Calculated properties

CdMgZnS3 (Cc) by DFT (PBEsol) → mean electronic dielectric constant ε∞ 5.412, zero-frequency electronic refractive index (directional average) 2.326
ordered AlTe0.75S0.25 (Cm, #8) by r2SCAN+D3(BJ)-ATM → mean electronic dielectric constant ε∞ 6.561, zero-frequency electronic refractive index (directional average) 2.561
Fr2Li3I2Br3 (C2/m, #12) by DFT (r2SCAN) → mean electronic dielectric constant ε∞ 2.937, zero-frequency electronic refractive index (directional average) 1.714
AgAlSe2 (P3m1) by EV93 → mean electronic dielectric constant ε∞ 8.570, zero-frequency electronic refractive index (directional average) 2.927; vs measured: AgAlSe2 (chalcopyrite, I-42d): refractive index 2.47
CsVOBrCl3 (P1, #1) by DFT (PBEsol) (remark: doubtful) → mean electronic dielectric constant ε∞ 3.727, zero-frequency electronic refractive index (directional average) 1.931
ScAgS2 (scandium silver sulfide) (R-3m, #166) by r2SCAN+D3(BJ) → mean electronic dielectric constant ε∞ 6.412, zero-frequency electronic refractive index (directional average) 2.532, optical birefringence (extraordinary minus ordinary) 0.144
YAuTe2 (yttrium gold telluride) (R-3m, #166) by EV93 → mean electronic dielectric constant ε∞ 7.266, zero-frequency electronic refractive index (directional average) 2.696
Cd2Mg3STe4 (R3m, #160) by DFT (PBEsol) (remark: doubtful) → mean electronic dielectric constant ε∞ 6.419, zero-frequency electronic refractive index (directional average) 2.534
CdPbSSe (P3m1, #156) by AK13 → mean electronic dielectric constant ε∞ 5.448, zero-frequency electronic refractive index (directional average) 2.334
Be3CdSe2Te2 (Fmm2, #42) by r2SCAN+D3(BJ)-ATM → mean electronic dielectric constant ε∞ 6.603, zero-frequency electronic refractive index (directional average) 2.570
BaCaSeS (P1, #1) by DFT (PBEsol) → mean electronic dielectric constant ε∞ 5.521, zero-frequency electronic refractive index (directional average) 2.350
Ba2BeN2 (barium beryllium nitride) (I4/mmm, #139), ε_[100] = +0.75%, uniaxial by DFT (PBEsol) (remark: doubtful) → mean electronic dielectric constant ε∞ 6.738, zero-frequency electronic refractive index (directional average) 2.596
Mg2ZnS2Se (Cmc21, #36) by r2SCAN+D4 → mean electronic dielectric constant ε∞ 4.441, zero-frequency electronic refractive index (directional average) 2.107
MgGa4P4S (R3m, #160) by r2SCAN+D3(BJ)-ATM → mean electronic dielectric constant ε∞ 8.093, zero-frequency electronic refractive index (directional average) 2.845
Rb2AgCl7 (I4/mmm) by DFT (PBEsol) (remark: doubtful) → mean electronic dielectric constant ε∞ 6.350, zero-frequency electronic refractive index (directional average) 2.520
Na2LiAgAu2C6 (C2) by r2SCAN+D4 → mean electronic dielectric constant ε∞ 4.046, zero-frequency electronic refractive index (directional average) 2.011